h-boron nitride in No. 194, nearest-neighbor C_N–C_N pair, at the measured lattice, charge -1, spin 1/2, about C2v symmetry, nucleus: N with 3 B at 1.41 to 1.45 Å, 2.58 Å from the atom with the most spin
functional: hybrid DFT (HSE06)
isotropic hyperfine parameter A_iso of ¹⁴N: -1.14 MHz
¹⁴N dipolar HFCC A_dip (A∥ = A_iso + 2A_dip): -0.29 MHz
¹⁴N nuclear quadrupole coupling constant: 0.29 MHz
asymmetry of the EFG tensor: 0.49
Voronoi atomic spin population ρ: -0.004 electrons
PAW-sphere p spin population of the atom: -0.004 electrons

wurtzite AlN in P63mc, Li on Al's site, charge -1, spin 1/2, about C3v symmetry, nucleus: N with 3 Al at 1.89 Å and 1 Li at 2.37 Å, with the most spin
functional: PBEsol on HSE06 geometries
isotropic hyperfine parameter A_iso of ¹⁴N: 14.4 MHz
¹⁴N dipolar HFCC A_dip (A∥ = A_iso + 2A_dip): 25.2 MHz
¹⁴N nuclear quadrupole coupling constant: 3.76 MHz
Voronoi atomic spin population ρ: 0.542 electrons